1. FeSi-type RhSi, electrons: r2SCAN with spin–orbit coupling (remark: The undoped crystal's own electrons and holes change the coefficient by 10 μV/K or more up to 10²⁰ per cm³ at 300 K, up to 10²¹ at 600 K and up to 10²¹ at 900 K, and the second set's often at heavier doping and lower temperature too. Those values, of which some even have their sign reversed, hang on the overlap, and on giving electrons and holes the same relaxation time. HSE06 gives these bands no gap) S at carrier concentration 1e+18 cm⁻³ and T = 600 K 23 μV K⁻¹, S at carrier concentration 1e+19 cm⁻³ and T = 600 K 22 μV K⁻¹, S at carrier concentration 1e+20 cm⁻³ and T = 600 K 17 μV K⁻¹, S at carrier concentration 1e+21 cm⁻³ and T = 600 K -34 μV K⁻¹
2. beta-La2WO6 (P2_12_12_1, no. 19): r²SCAN centre of the most intense infrared absorption band 266 1/cm, integrated molar absorption coefficient of the strongest IR band 767 km/mol, summed IR intensity ΣI_IR 10771 km/mol, max. polar LO freq. 884 1/cm
3. ullmannite-type IrSbSe (P2_13, no. 198): r2SCAN with spin–orbit coupling undoped Seebeck coefficient at 900 K 167 μV K⁻¹
4. SrPd4B (Pnma, no. 62): r²SCAN phonon energy ħω below which 50% of the resistivity ρ(77 K) arises 10 meV